a dielectric-dependent hybrid + spin-orbit coupling predicts that AgNbO3/NaSbO3 on Ba0.5Sr0.5TiO3(001) has a barrier height for holes going from the first layer to the second layer of 1.38 eV, a calculated Eg(first layer) of 2.29 eV and a calculated Eg(second layer) of 2.95 eV.

DFT (r2SCAN) predicts that TaGe2 on Si(111) has an interface energy of 1.23 J/m².

r2SCAN+rVV10 gives a Fm-3m SrF2(111)/Fm-3m K2PdCl6(111) junction a work per unit area to separate the interface into two free surfaces of 0.367 J/m², a shortest film–substrate distance of 2.55 Å and an interfacial dipole of 0.384 eV.

r2SCAN+rVV10 with HSE06 band edges predicts that I4/mmm In(001)/P21/c Ag2SiS3(001) (remark: this method failed a lab check: a barrier's change between two metals on one substrate) has an electron Schottky barrier of 1.10 eV and a hole Schottky barrier of 1.41 eV.

r2SCAN with hybrid band edges gives GaN covered by amorphous GaLaO3 (remark: a learned potential made the glass; this method failed a lab check: barrier for electrons) a conduction-edge offset (insulator minus the semiconductor) of 1.24 eV.

r2SCAN+rVV10 gives a Fm-3m CaSe(100)/I-42d AgGaS2(101) junction a work per unit area to separate the interface into two free surfaces of 0.512 J/m², a shortest film–substrate distance of 2.63 Å and an interfacial dipole of -1.14 eV.

r2SCAN+rVV10 with HSE06 band edges predicts that Fm-3m KCl(110) on R-3m KDyS2(10-14) (remark: 4f levels left out) has a barrier height for holes going from the film to the substrate of -2.16 eV and a barrier height for electrons going from the substrate to the film of 1.27 eV.

HSE06 + spin-orbit coupling predicts that In0.125Al0.6875Ga0.1875N/GaN (substrate: In0.1875Ga0.8125N(0001)) has a barrier height for electrons going from the first layer to the second layer of -0.435 eV and a calculated Eg(second layer) of 2.93 eV.